{"compound": "(0001)-oriented wurtzite AlN between short-circuited (110)-oriented MoSi₂ electrodes", "system": "8 cation planes thick, tetragonal MoSi2 strained to fit the film, abrupt single-domain model, polarized from bottom to top, with one N vacancy in the outermost layer at the top interface, one per 75 Å², neutral cell, planes counted from the interface that the polarization points away from", "method": "r2SCAN+rVV10", "remark": "not checked against measurements; an electrode reconstructed", "shift of the local bands in cation layer 1 caused by the defect, measured from the Fermi energy [eV]": 0.03, "shift of the local bands in cation layer 2 caused by the defect, measured from the Fermi energy [eV]": 0.04, "shift of the local bands in cation layer 3 caused by the defect, measured from the Fermi energy [eV]": 0.06, "shift of the local bands in cation layer 4 caused by the defect, measured from the Fermi energy [eV]": 0.07, "shift of the local bands in cation layer 5 caused by the defect, measured from the Fermi energy [eV]": 0.09, "shift of the local bands in cation layer 6 caused by the defect, measured from the Fermi energy [eV]": 0.11}
{"compound": "surface-hydroxylated α-Al₂O₃(0001) with bridge-bonded OH at an areal density of 15.3 nm⁻²", "system": "band of the rock of CH3 bonded to N (mixed with the antisymmetric deformation of CH3 bonded to N; the highest in wavenumber of 3 such; one mode per cell) at the reacting site before the step O-H* + O-SiMe2(NMe2)* → (O)2SiMe2* + HNMe2 (earlier: SiMe2(NMe2)2 binds at O-H and loses NMe2 as HNMe2), 1.4 nm² per periodic cell", "method": "GGA-PBEsol", "remark": "such values missed their lab check in r2SCAN+rVV10", "harmonic normal-mode frequency [cm-1]": 1243}
{"compound": "amorphous In-Ga-Zn oxide (In:Ga:Zn = 2:3:1)", "system": "O atom (of those within 4 Å) whose 1s level changes most at an O vacancy (charge 0)", "method": "r2SCAN ΔSCF", "remark": "not checked against measurements; a learned potential made the glass; some sites may ionize in a larger cell; some sites include a lasting rearrangement of the glass", "O 1s XPS binding energy shift from the oxygen average of the defect-free film, mean of the 3 sites coordinated to 3 In and 1 Zn [eV]": -0.43, "O 1s XPS binding energy shift from the oxygen average of the defect-free film, mean of the 5 sites coordinated to 1 In and 2 Ga [eV]": -0.19, "average O 1s chemical shift for oxygen bonded to 1 In, 1 Ga and 1 Zn (4 sites, relative to the mean oxygen binding energy in the defect-free film) [eV]": -0.46}
{"compound": "zinc-blende GaP", "space_group": "F4̄3m", "system": "defect pair of a cadmium-on-gallium substitution and a hydrogen interstitial (Cd_Ga–Hᵢ), lowest formation energy configuration for each q", "method": "HSE", "remark": "the pair may not be bound; not checked against measurements", "CTL (0/-2) referenced to the valence band edge, cell volume changed hydrostatically by -1.5% [eV]": 1.943, "CTL (0/-2) referenced to the valence band edge, cell volume changed hydrostatically by +1.5% [eV]": 1.986, "ε(0/-2) − E_VBM at +2% (001) biaxial strain, lowest-energy orientation [eV]": 1.867, "thermodynamic transition level (0/-2) relative to the valence band maximum, uniaxial stress along [110] giving -1% strain, energetically preferred orientation [eV]": 1.894, "thermodynamic transition level (0/-2) relative to the valence band maximum, uniaxial stress along [110] giving +1% strain, energetically preferred orientation [eV]": 1.940}
{"compound": "monoclinic (P21/c) ZrO2 with La on 6.25% of the cation sites and compensating vacancies on 1.56% of the O sites", "system": "clamped to the polar phase's (001) plane at +3% biaxial strain, in its own lowest orientation, one quasi-random Zr30La2O63 cell", "method": "r2SCAN+rVV10", "(σ_xx + σ_yy)/2 with z along the plane normal, tensile positive [GPa]": 3.2}
{"compound": "IrH(PF₃)₄* dissociation to Ir(PF₃)₄* + H* on O/Ir(111) with 5.0 O atoms/nm²", "system": "slab cell with a surface area of 1.61 nm²", "method": "harmonic transition-state theory on rev-vdW-DF2", "remark": "this method missed its lab check on clean surfaces' barriers; the saddle is mainly another motion than the bond's breaking", "log₁₀ of the forward rate constant k_f (s⁻¹) at 200 °C": 6.6, "log₁₀ of the forward rate constant k_f (s⁻¹) at 300 °C": 7.5, "log₁₀ of the forward rate constant k_f (s⁻¹) at 400 °C": 8.1}
{"compound": "the gas-phase dissociative ionization e⁻ + CoCp(CO)(NCMe) → CoCp(CO) + MeCN⁺ + 2 e⁻", "system": "NCMe: acetonitrile", "method": "B2GP-PLYP-D3(BJ)//ωB97X-D3(BJ)", "remark": "not checked against measurements; the double hybrid and the other functionals disagree; a ground state's spin is unsure", "0 K thermochemical limit for the reaction [eV]": 13.32}
{"compound": "fourth intermediate in the aqueous oxidation of the Ge-Si bond of Ge(SiH3)2(OH)-SiH3 (a cluster model of SiGe) by H2O2 with F⁻", "system": "3 further explicit waters, etchant at 1 mol/L, its parts already together, multistep oxidation; at this point: with the bond broken and nothing in its place", "method": "ωB97M-V/SMD//B3LYP-D4", "intrinsic atomic orbital (IAO) charge on the Ge center [e]": -0.09, "net atomic charge of the leaving Si from IAO population analysis [e]": 1.00}
{"compound": "AlCl on RuAl(110) with mixed Al/Ru termination", "system": "slab cell with a surface area of 1.01 nm²", "method": "r2SCAN+rVV10//rev-vdW-DF2", "remark": "not checked against measurements; lies above a mixture of thinner and denser layers in rev-vdW-DF2; the slab's lower magnetic state isn't used", "average adsorption energy per adsorbate at a coverage of 2.0 nm⁻² (negative if bound) [eV]": -3.76, "average adsorption energy per adsorbate at a coverage of 3.9 nm⁻² (negative if bound) [eV]": -3.88, "average adsorption energy per adsorbate at a coverage of 5.9 nm⁻² (negative if bound) [eV]": -3.94}
{"compound": "hexagonal TaSi₂", "space_group": "P6₂22", "system": "nitrogen interstitial (Nᵢ), energetically preferred site, N with 2 Si and 1 Ta neighbors, NH₃ as the N source, H₂ released", "method": "RPBE on rescaled r2SCAN geometries", "remark": "not checked against measurements", "solution energy without ZPE correction [eV]": 2.97, "ZPE-corrected solution energy (ZPE from r2SCAN) [eV]": 2.58}
{"compound": "amorphous ternary oxide containing indium and gallium in a mole ratio of 2 to 1", "system": "Ga atom (neighbours O at 1.83, 1.85 and 1.87 Å; nearest metal In at 3.09 Å; 1.83 Å from the defect) with the most spin in its sphere at an O vacancy (charge +1; the missing O was bonded to 2 In and 1 Ga; nearest metals Ga at 1.8 Å, In at 2.1 Å, In at 2.3 Å, In at 3.2 Å and Ga at 3.3 Å)", "method": "r²SCAN", "remark": "a learned potential made the glass; the structure isn't a minimum in HSE06; it may ionize in a larger cell; this form is never the stable one in HSE06", "s contribution to the local spin moment in the PAW sphere [electrons]": 0.075, "on-site p spin magnetisation within the PAW radius [electrons]": 0.062, "d contribution to the atomic spin moment inside the PAW sphere [electrons]": 0.010}
{"compound": "cleavage of the Si–O bond in the Ga silicate model cluster Si(OH)₃-OGa(OH)₂(H₂O) by aqueous HF in the presence of H₃O⁺", "system": "3 more waters included explicitly, 1 mol dm⁻³ etchant with its components already associated, proceeds associatively", "method": "ωB97M-V/SMD//B3LYP-D4", "remark": "this method missed its lab check; includes the metal's uptake of water; the metal may hold too few waters; forms with a further bridge, which can be much lower, were left out", "electronic energy of the pre-reaction complex with respect to the separated reactants [kJ/mol]": -139.7, "relative electronic energy of TS1 (Si–F bond forming, separated reactants = 0) [kJ/mol]": -106.3, "electronic energy of intermediate 1 (adduct) referenced to the infinitely separated reactants [kJ/mol]": -114.5, "electronic energy of the transition state involving 2 hydrogen transfers (TS2) referenced to the infinitely separated reactants [kJ/mol]": -89.8, "electronic energy change on forming the second intermediate (an adduct) from the isolated reactants [kJ/mol]": -114.3, "electronic energy of the third saddle point (H transfer) relative to the separated-reactant limit [kJ/mol]": -79.8}
{"compound": "(101) face of alpha-cristobalite SiO₂ carrying 4.9 hydroxyls per square nanometre as single silanols", "system": "C atom (in C9H23HfN3; bonded to 3 H and N; C-N 1.46 Å) of the adsorbed product of the step O-Hf(NEtMe)3* + H → O-Hf(NEtMe)2(NMeCHMe)* + H2 (earlier: Hf(NEtMe)4 binds at O-H and loses NEtMe as HNEtMe), surface concentration Γ = 0.61 nm⁻²", "method": "r2SCAN ΔSCF on r2SCAN+rVV10 geometries", "remark": "not checked against measurements; the product may have lower forms", "core-level C 1s binding-energy shift relative to C bonded to 3 H and N in gaseous Hf(NEtMe)4, a mean over 4 such atoms [eV]": 0.40, "initial-state term of the C 1s BE shift, ref. C bonded to 3 H and N in gaseous Hf(NEtMe)4 (average of 4 such atoms) [eV]": 0.84, "C 1s core-level shift, final-state (screening) term, referenced to the average over 4 C bound to 3 H and N in gaseous TEMAH [eV]": -0.44}
{"compound": "polar orthorhombic HfO₂", "space_group": "Pca2₁", "system": "carbon-on-oxygen substitution (CO), O site type: 4 × Hf at mean 2.18 Å, spin polarization 1 μB at q = -1 and 0 μB at q = -2", "method": "r²SCAN", "remark": "such values missed their lab check", "structural relaxation energy of the q = -1 state from the atomic positions of the q = -2 state [eV]": 0.98, "dimensionless Huang–Rhys coupling constant S for the defect relaxing in charge state -1 from its charge -2 geometry": 30, "effective phonon energy ħΩ in charge state -1, along the -1/-2 configuration coordinate [meV]": 26, "structural relaxation energy of the q = -2 state from the atomic positions of the q = -1 state [eV]": 1.02, "dimensionless Huang–Rhys coupling constant S for the defect relaxing in charge state -2 from its charge -1 geometry": 31, "effective phonon energy ħΩ in charge state -2, along the -1/-2 configuration coordinate [meV]": 27}
{"compound": "otherwise H-saturated 3C-SiC(001)-2×1 slab", "system": "reaction AlCl3(g) → AlCl2* + Cl* (dissociative adsorption) at the two atoms of one dimer (bare Si and bare Si), in-plane supercell area 1.52 nm²", "method": "r2SCAN+rVV10", "remark": "not checked against measurements", "reaction energy relative to the separated reactants [eV]": -2.90}
{"compound": "amorphous ternary oxide containing indium and gallium in a mole ratio of 1 to 1", "system": "O atom (bonded to 2 In and 1 Ga at 1.87 to 2.19 Å), melt-quench model no. 7, without defects", "method": "r2SCAN with semicore states", "remark": "such values missed their lab check; a learned potential made the glass", "¹⁷O quadrupole coupling C_Q (eQV_zz/h) [MHz]": 4.77}
{"compound": "amorphous multicomponent oxide with In, Ga and Zn cations in a mole ratio of 1:4:1", "system": "Ga atom (bonded to 4 O at 1.84 to 1.94 Å), melt-quench model no. 8, without defects", "method": "r2SCAN with semicore states", "remark": "such values missed their lab check; a learned potential made the glass", "nuclear quadrupole coupling constant C_Q of ⁷¹Ga [MHz]": -14.0}
{"compound": "elementary step WF₆* + H* → WF₅* + HF* on W(110)", "method": "harmonic transition-state theory on rev-vdW-DF2", "remark": "this method missed its lab check on barriers; only an estimate, as no saddle converged; further bonds break past the saddle", "log10 of the reverse rate coefficient in s⁻¹ per surface site at 300 °C, for unit coverages of the reacting species": 2.8}
{"compound": "interstitial Ge near the interface of HfO2/SiO2 on Si0.75Ge0.25(001) strained to Si", "system": "0.3 Å into the Si0.75Ge0.25 from interface 4, the lower (001) face of Si0.75Ge0.25 against SiO2, bonded to 3 Ge + 2 Si at charge +2, bonded to 1 Ge + 1 H + 1 Si at charge -1", "method": "HISS", "remark": "one site in one model; one charge is only metastable; the defect moves or rebonds away from this site; the same calculation in HSE06 missed its lab check", "defect transition level (+2/0) above E_V of Si₀.₇₅Ge₀.₂₅ [eV]": -0.21, "defect transition level (+1/0) above E_V of Si₀.₇₅Ge₀.₂₅ [eV]": -0.42, "defect transition level (0/-1) above E_V of Si₀.₇₅Ge₀.₂₅ [eV]": 1.83}
{"compound": "hydrolysis of the Si–O bond in Si(OH)₃-OAl(OH)₂(H₂O) (aluminum silicate cluster model) by water in aqueous solution", "system": "model with 3 extra explicit waters, reacting associatively in pure water", "method": "PBE0-D3(BJ)/SMD//B3LYP-D4", "remark": "this method missed its lab check; the metal has fewer neighbors than in many solids, so may react far more easily than its film; the metal may hold too few waters; forms with a further bridge, which can be much lower, were left out", "log10 of the pseudo-first-order Eyring rate constant per bond in s⁻¹ at 25 °C in pure water": -1.2}
{"compound": "amorphous HfF₄", "system": "ligand transfer F* + Al(C2H5)3 → C2H5* + AlF(C2H5)2, which hands C2H5 to a top Hf atom (originally bonded to 6 F), 1.39 nm² slab cell", "method": "r2SCAN+rVV10", "remark": "one site of one small amorphous model", "ZPE(TS) − ZPE(adsorbed state) [eV]": -0.02, "zero-point energy correction to the transition-state energy, relative to the separated reactants [eV]": 0.00, "ZPE correction to E_ads before reaction [eV]": 0.02, "zero-point energy correction to the reaction energy, from separated reactants to separated products [eV]": -0.02}
{"compound": "amorphous Ga-Zn oxide (Ga:Zn = 1:5)", "system": "O atom (bonded to 2 Ga and 1 Zn; 3.20 Å from the defect) at an O vacancy holding two H (charge +2; as one H on metal and a hydroxyl; the missing O was bonded to 4 Zn; nearest metals Zn at 1.9 Å, Zn at 2.0 Å, Zn at 2.4 Å, Zn at 2.7 Å and Zn at 3.5 Å)", "method": "r²SCAN", "remark": "such values missed their lab check; a learned potential made the glass", "¹⁷O quadrupole coupling C_Q (eQV_zz/h) [MHz]": 4.42, "η (EFG)": 0.68}
{"compound": "H⁺ release from aqueous [Sr(C₅H₇O₂)(H₂O)₆]⁺ to form dissolved [Sr(C₅H₇O₂)(OH)(H₂O)₅]", "system": "ligand, in any protonation state: acetylacetonate", "method": "r2SCAN-D4/SMD//B3LYP-D4 with 12 explicit outer waters", "remark": "the same calculation in ωB97M-V/SMD missed its lab check; the method's mean absolute error on like measurements is 2.6 log units", "ionisation constant pKa at 25 °C": 11.9}
{"compound": "Al(CH₃)₃Cl* + TiCl₃* → Al(CH₃)₂Cl* + Ti(CH₃)Cl₃* step on the (110) surface of Al₃Ti with Al termination", "method": "harmonic transition-state theory on rev-vdW-DF2", "remark": "this method missed its lab check on barriers; an adsorbate has partly split; the path's real top is probably higher; only an estimate, as no saddle converged", "log10 of the reverse rate coefficient in s⁻¹ per surface site at 300 °C, for unit coverages of the reacting species": 7.8}
{"compound": "Hf atom occupying an Pd site in amorphous Pd₈₀Si₂₀", "system": "averaged over sites", "method": "r²SCAN", "remark": "a learned potential made the glass", "net atomic charge of Hf from Bader analysis [e]": 1.85, "V_Bader(Hf) [Å^3]": 12.3, "Hf magnetic moment [Bohr magnetons]": 0, "distance between Hf and the closest atom [Å]": 2.64}
{"compound": "orthorhombic MoN", "space_group": "Pnma", "system": "Nb impurity, element-rich limits at μ_i = μ_i(pure element) or where a vacancy formation energy reaches zero, other compounds neglected", "method": "optB86b-vdW on r2SCAN geometries", "remark": "the same calculation in r2SCAN missed its lab check; the perfect host can distort, which makes this less sure; this route is in doubt", "Q (V_Mo mechanism, equilibrium, Mo-rich, from the most stable site) [eV]": 4.02, "equilibrium activation energy Q for diffusion via Mo vacancies in the N-rich limit, measured from its lowest-energy site [eV]": 2.95}
{"compound": "Si-I", "system": "defect pair of nitrogen at a substitutional site and a nickel interstitial (N_Si–Niᵢ), net magnetization 0 μB (q = +1), 1 μB (q = 0), metastable geometry for q = 0", "method": "r²SCAN", "remark": "this method missed its lab check", "(+1/0) level relative to the valence band maximum [eV]": 0.19, "(+1/0) level's depth below the conduction band minimum [eV]": 0.58}
{"compound": "monoclinic ZrO₂", "system": "defect pair of a gallium-on-zirconium substitution and a titanium-on-zirconium substitution (GaZr–TiZr), charge 0, spin 1/2, about C1 symmetry, nucleus: Zr with 7 O at 2.05 to 2.23 Å, 2.15 Å from the atom with the most spin", "method": "PBEsol on HSE06 geometries", "remark": "hardly checked against measurements for such a metal; a lower, rearranged state exists; the isotropic part is numerically unsure by about 3 MHz; the isotropic part lacks core polarization", "a_iso(⁹¹Zr) [MHz]": 8.81}
{"compound": "antiparallel bilayer ZnBr₂ (CdI₂ structure) in AbC AcB stacking", "system": "atomic planes listed from the bottom, A/B/C for anions and a/b/c for cations", "method": "optB86b-vdW", "remark": "not checked against measurements; sensitive to the choice of valence shells", "interlayer spacing d (between the facing atomic planes) [Å]": 3.249}
{"compound": "aqueous cleavage of the Si-C bond of Si(OH)2-CH2 in the ring Si(OH)2CH2(SiH2CH2)2 (a cluster model of SiC or SiCO) by HF2⁻", "system": "3 added explicit waters, c(etchant) = 1 mol/L, along the associative path", "method": "r2SCAN-D4/SMD//B3LYP-D4", "remark": "this method missed its lab check; the change with temperature is unreliable", "log10 of the per-bond transition state theory rate in s⁻¹ at 80 °C in 1 M etchant": -9.6}
{"compound": "layered hexagonal (held flat) GaN with Sr on 4.17% of the cation sites and Zr on 4.17% of the cation sites", "system": "stress-free, one quasi-random Ga44Sr2Zr2N48 cell", "method": "r2SCAN+rVV10", "volume per cation site [Å^3]": 23.09, "c/a ratio": 1.406}
{"compound": "protolytic elimination of HI from HfI₄ + HBr to form HfBrI₃ in the gas phase", "method": "transition-state theory with Eckart tunneling on PW6B95-D3(BJ)//ωB97X-D3(BJ)", "remark": "the same calculation in ωB97M-V missed its lab check on rates", "log10 k at 100 °C (high-pressure limit, k in cm³ molecule⁻¹ s⁻¹)": -15.2, "log10 k at 200 °C (high-pressure limit, k in cm³ molecule⁻¹ s⁻¹)": -14.5, "log10 k at 300 °C (high-pressure limit, k in cm³ molecule⁻¹ s⁻¹)": -14.1, "log10 k at 400 °C (high-pressure limit, k in cm³ molecule⁻¹ s⁻¹)": -13.7}